First-principles data

Compound  Case  Theory  Remark  Result
SiH(CH3)3* → Si(CH3)3* + H* on Ru(0001) precovered with 11.8 F/nm²  1.02 nm² of surface per periodic cell  harmonic transition-state theory on rev-vdW-DF2  this method missed its lab check on clean surfaces' barriers; the barrier may be too high, as the path starts above the reactants' lowest state; any barrier to entering the layer is left out; may be too fast, as any rise to the separated fragments isn't counted  log10 of the probability of reaction per impinging gas molecule at 300 °C, provided the layer does not block it -6.3
elementary step HCOOH* → HCOO* + H* on CH2CHCH2-covered Rh(111) with 3.0 preadsorbed CH2CHCH2 per nm²  1.01 nm² of surface per periodic cell  harmonic transition-state theory on r²SCAN+rVV10//rev-vdW-DF2  the same calculation in rev-vdW-DF2 missed its lab check on clean surfaces' barriers; any barrier to entering the layer is left out; the slab's lower magnetic state isn't used  log10 of the probability of reaction per impinging gas molecule at 300 °C, provided the layer does not block it 0.0
reaction TiF4* → TiF3* + F* on Al-terminated γ-TiAl(110) precovered with 6.6 C2H5 per nm²  1.37 nm² of surface per periodic cell  harmonic transition-state theory on rev-vdW-DF2  this method missed its lab check on clean surfaces' barriers; the surface itself rearranges; the layer rearranges into a higher form than its reference, and a lower one may exist; may include a further rebuilding of the surface; any barrier to entering the layer is left out; may be too fast, as any rise to the separated fragments isn't counted  log10 of the probability of reaction per impinging gas molecule at 300 °C, provided the layer does not block it -5.8
O2* → 2 O* on CH2CHCH2-precovered Ir(211) (1.8 CH2CHCH2/nm²)  1.09 nm² of surface per periodic cell  harmonic transition-state theory on r²SCAN+rVV10//rev-vdW-DF2  the same calculation in rev-vdW-DF2 missed its lab check on clean surfaces' barriers; any barrier to entering the layer is left out; no saddle was found on the path  log10 of the probability of reaction per impinging gas molecule at 300 °C, provided the layer does not block it 0.0
the reaction Mo(acac)3* → Mo(acac)2* + acac* on Mo(110) precovered with 9.1 O per nm²  1.75 nm² cell, acac: acetylacetonate  harmonic transition-state theory on RPBE//rev-vdW-DF2  a lower path may have been missed; may be too fast, as any rise to the separated fragments isn't counted  log10 of the probability of reaction per impinging gas molecule at 300 °C, provided the layer does not block it -16.8
the reaction SiHCl3* → SiCl3* + H* on Si-terminated C54-TiSi2(111) precovered with 4.4 CH3CH(CH3)O per nm²  1.36 nm² cell  harmonic transition-state theory on optB88-vdW//rev-vdW-DF2  the same calculation in rev-vdW-DF2 missed its lab check on clean surfaces' barriers; the layer has a lower arrangement that the search missed; the barrier may be too high, as the path starts above the reactants' lowest state; the surface itself rearranges; counts from the reactant's rearranged layer; the top may be too high, as its layer is in a higher form than the reactant's; the search may have missed a lower arrangement of the layer; the barrier may be too low, as DFT didn't follow the whole path; may be too fast, as any rise to the separated fragments isn't counted  log10 of the probability of reaction per impinging gas molecule at 300 °C, provided the layer does not block it -12.8
reaction Si2Cl6* → SiCl2SiCl3* + Cl* on Si-terminated NiSi2(111) precovered with 5.2 CH2CHCH2 per nm²  1.15 nm² of surface per periodic cell  harmonic transition-state theory on optB88-vdW//rev-vdW-DF2  the same calculation in rev-vdW-DF2 missed its lab check on clean surfaces' barriers; the layer has a lower arrangement that the search missed; the surface itself rearranges; the search may have missed a lower arrangement of the layer; the barrier may be too low, as DFT didn't follow the whole path; may be too fast, as any rise to the separated fragments isn't counted  log10 of the probability of reaction per impinging gas molecule at 300 °C, provided the layer does not block it -15.5
dissociation AlI3* → AlI2* + I* on the mixed Al/Ni-terminated NiAl(110) surface precovered with 2.4 dmap per nm²  1.64 nm² cell, dmap: 1-dimethylamino-2-propoxide  harmonic transition-state theory on rev-vdW-DF2  this method missed its lab check on clean surfaces' barriers; the layer has a lower arrangement that the search missed; the saddle has no imaginary mode on a rigid slab; any barrier to entering the layer is left out; may be too fast, as any rise to the separated fragments isn't counted  log10 of the probability of reaction per impinging gas molecule at 300 °C, provided the layer does not block it 0.0
the reaction SiH3N(CH3)2* → N(CH3)2* + SiH3* on Si-terminated Mo3Si(110) precovered with 8.9 Cl per nm²  1.35 nm² cell  harmonic transition-state theory on RPBE//rev-vdW-DF2  the surface itself rearranges; the layer rearranges into a higher form than its reference, and a lower one may exist; may be too fast, as any rise to the separated fragments isn't counted  log10 of the probability of reaction per impinging gas molecule at 300 °C, provided the layer does not block it -47.0
Si3H8* dissociation to SiH3SiHSiH3* and H* on the Ni/Si-terminated NiSi(111) surface at a preadsorbed PF3 coverage of 2.6 nm⁻²  1.16 nm² of surface per periodic cell  harmonic transition-state theory on optB88-vdW//rev-vdW-DF2  the same calculation in rev-vdW-DF2 missed its lab check on clean surfaces' barriers; any barrier to entering the layer is left out  log10 of the probability of reaction per impinging gas molecule at 300 °C, provided the layer does not block it -2.6
transfer of one bromine atom from ScBr3* to the surface, leaving ScBr2*, on Al/Sc-terminated Al3Sc(111) at an initial coverage of 16.4 Al* per nm²  1.16 nm² of surface per periodic cell  harmonic transition-state theory on RPBE//rev-vdW-DF2  the barrier may be too high, as the path starts above the reactants' lowest state; may be too fast, as any rise to the separated fragments isn't counted  log10 of the reactive sticking probability at 300 °C 0.0
reaction Mo(C6H6)2* → Mo(cyclo[CCHCHCHCHCH])(C6H6)* + H* on Si-terminated tetragonal MoSi2(112) precovered with 1.2 C6H6 per nm²  1.65 nm² of surface per periodic cell  harmonic transition-state theory on RPBE//rev-vdW-DF2  may be too fast, as any rise to the separated fragments isn't counted  log10 of the probability of reaction per impinging gas molecule at 300 °C, provided the layer does not block it -20.8
SiHCl3* → SiCl3* + H* over RuSi(110) in the CsCl structure type, Ru/Si-terminated, carrying 16.5 Ru/nm²  0.97 nm² of surface per periodic cell  harmonic transition-state theory on optB88-vdW//rev-vdW-DF2  the same calculation in rev-vdW-DF2 missed its lab check on clean surfaces' barriers; the program warned about an electronic state; the saddle is mainly another motion than the bond's breaking; may be too fast, as any rise to the separated fragments isn't counted  log10 of the reactive sticking probability at 300 °C 0.0
Al(C2H5)3* → Al(C2H5)2* + C2H5* on the (001) face of θ-CuAl2, Al-terminated, with 2.2 hfac nm⁻² preadsorbed  1.83 nm² cell, hfac: hexafluoroacetylacetonate  harmonic transition-state theory on rev-vdW-DF2  this method missed its lab check on clean surfaces' barriers; the barrier may be too high, as the path starts above the reactants' lowest state; the surface itself rearranges; counts from the reactant's rearranged layer; the top may be too high, as its layer is in a higher form than the reactant's; the search may have missed a lower arrangement of the layer; any barrier to entering the layer is left out; only an estimate, as no saddle converged; may be too fast, as any rise to the separated fragments isn't counted  log10 of the probability of reaction per impinging gas molecule at 300 °C, provided the layer does not block it -5.4